Calculated properties

Cd3HgTl4Cl4 (space group I-42m) was studied in vdW-DF3-opt1 (remark: doubtful: it includes the strain energy of another functional's geometry), where its alloy formation enthalpy from the P4/nmm parent compounds HgTlCl and CdTlCl equals -3.426 meV/atom.